Computed values

Crystal & Space group & Functional & Lowest optical phonon frequency at Γ (imaginary shown as negative) [1/cm] \\
\hline
Si4GeSn3 & Cm & PET-MAD-S 1.6 (machine-learned potential) & 63.70 \\